Simulation summary

r2SCAN+rVV10 predicts that tetragonal Nb3VCr2Co2 (I4mm) (remark: doubtful: a missing or small moment may come from starting with too little spin, or none) has an average volume per atom of 13.6 Å^3/atom.

GGA-PBEsol predicts that neutral In on the Ga site in tetragonal CaIn2Ga2 (I4/mmm) (pure-element reservoirs, 25-atom supercell) has a formation enthalpy of 0.31 eV.

MACE-MPA-0 (machine-learned potential) gives Cu substituting for Zn in Cd2ZnSSe2 (Cmc21) (1 in 6) a substitution energy E_sub of 1.13 eV.

r2SCAN+D3(BJ) gives monoclinic HfSnPtS2Se4 (Cm) a D_calc of 6.891 g cm⁻³, an average distance from each atom to its closest neighbor of 2.527 angstrom, a unit-cell parameter a of 13.77 angstrom, a lattice constant b of 3.701 angstrom, a c-axis length of 8.570 angstrom and a β (conventional cell) of 105.8 °.

r²SCAN gives a (110)-oriented monoclinic PtNiSb4 surface (P2/m) (slab thickness = 12.6 Å) an average distance from each atom to its closest neighbor of 2.525 angstrom, a slab thickness between the outermost nuclei of 10.66 angstrom and a shortest interatomic distance of 2.440 angstrom.

r2SCAN+rVV10 predicts that neutral Al on the P site (next to 1 Al and 3 In) in monoclinic In4AlP2As3 (Cm) (pure-element reservoirs, 30-atom supercell) (remark: doubtful: it includes the strain energy of another functional's geometry) has a formation enthalpy of 3.20 eV.

HSE predicts that orthorhombic Zr2TaTiO8 (C222) has an E_form of -3.35 eV atom⁻¹.

HSE gives Ir2PtNiAl4 (P4mm) a density of states N(E) averaged over approximately E_F ± 0.4 eV of 0.186 states/eV per atom.

r²SCAN gives a (010)-oriented monoclinic ordered Sn0.4Si0.2Ge0.4 surface (C2/m) (slab thickness = 3.8 Å) a surface energy per unit area of 0.46 J m⁻².

HSE predicts that a (010)-oriented monoclinic YO2 surface (C2/m) (slab thickness = 5.6 Å) has a calculated E_g (direct) of 3.521 eV.

r²SCAN gives Au substituting for Pt (next to 3 Pt and 9 Rh) in Rh7Pt5 (C2/m) (6.67% Au) a unit-cell parameter a of 11.61 angstrom, a lattice constant b of 3.851 angstrom, a c-axis length of 8.665 angstrom, a mean distance between the dopant and its 12 nearest neighbours of 2.757 angstrom and a relative change in mean atomic volume of 0.412 %.

HSE gives a neutral Zr vacancy (8-fold site) in hexagonal ZrNiAuAl (P-6m2) (32-site supercell) a density of states N(E) averaged over approximately E_F ± 0.4 eV of 0.370 states/eV per atom.

r²SCAN predicts that neutral Y on the Pd site (next to 8 Pd and 4 Y) in tetragonal LaYPd6 (P4/mmm) (pure-element reservoirs, 32-atom supercell) (remark: doubtful) has a formation enthalpy of 0.61 eV.

HSE12 gives a (10-10)-oriented hexagonal Sc6PtTe2 surface (P-62m) (slab thickness = 20.1 Å) (remark: doubtful: it includes the strain energy of another functional's geometry) a surface energy per unit area of 0.81 J m⁻².

GGA-PBEsol predicts that tetragonal SrCa2Zn3 (P4/mmm) has a lowest zone-center optical phonon frequency (negative if imaginary) of 73.92 cm⁻¹.

r²SCAN gives Co substituting for Fe in Fe3Ge (Pm-3m) (1 in 24) a substitution energy E_sub of 0.08 eV.